Computed values

crystal  space group  system  functional  remark  result
3C-silicon carbide  -  (1 1 0) surface, H-terminated 12.3 Å slab  r²SCAN  -  distance between the film's outermost nuclei other than H 10.75 Å; shortest distance between two atoms other than H 1.864 Å
CdCrTe2  R3m  (0 1 0) surface, 8.9 Å thick layer  PBEsol  -  net magnetic moment 1.0 μB per atom
CdZnS2  P3m1  Sb substituting for Cd, 25% Sb  PBEsol  -  lattice constant a 3.885 Å; lattice constant c 6.722 Å; mean distance from the doped site to its 4 nearest neighbours 2.673 Å; change in volume per atom 0.010 %
HfZrO4 (HZO)  I4_1/a  -  optB88-vdW  doubtful  hole mass (harmonic mean over directions) 1.565 m_e